PET-OMat-S (machine-learned potential) run on ScSr2VO6 (space group P4/mmm, no. 123) finished: frequency of the lowest Γ-point optical mode (negative values denote imaginary frequencies) = -374.3 1/cm
PET-MAD-S 1.6 (machine-learned potential) run on NaNbS2 (space group P6_3/mmc, no. 194), (0001) biaxial strain, ε = -0.75% finished: frequency of the lowest Γ-point optical mode (negative values denote imaginary frequencies) = 57.07 1/cm
DFT (PBE) run on ordered Hf0.5Zr0.5Se2 (space group I-4m2, no. 119), +3% [001] uniaxial strain finished: frequency of the lowest Γ-point optical mode (negative values denote imaginary frequencies) = -29.90 1/cm
DFT (PBEsol) run on GeBi2S2Te2, sheet, +3.2% uniaxial strain in its plane, at right angles to a shortest lattice vector finished: frequency of the lowest Γ-point optical mode (negative values denote imaginary frequencies) = 36.25 1/cm
PET-OMat-S (machine-learned potential) run on ordered Ta0.5Nb0.5Rh3 (space group P4/mmm, no. 123) finished: frequency of the lowest Γ-point optical mode (negative values denote imaginary frequencies) = 116.9 1/cm
DFT (PBEsol) run on ordered Sc0.4In0.4Ga0.2N (space group Cm, no. 8) finished: frequency of the lowest Γ-point optical mode (negative values denote imaginary frequencies) = 112.9 1/cm, mean electronic dielectric constant ε_∞ = 9.368, n_avg (long-wavelength limit, mean over directions) = 3.061
DFT (PBE) run on Cu2O (space group Pn-3m) finished: frequency of the lowest Γ-point optical mode (negative values denote imaginary frequencies) = 50.19 1/cm
DFT (PBEsol) run on 4H-Ge (space group P63/mmc), -4.5% biaxial strain in the (0001) plane, other dimensions held finished: frequency of the lowest Γ-point optical mode (negative values denote imaginary frequencies) = 43.46 1/cm